First-principles data

TiNb2Si2 (P4/mbm, no. 127)
functional: PET-MAD-S 1.6 (machine-learned potential)
remark: without LO-TO splitting
highest zone-center phonon frequency: 444 cm⁻¹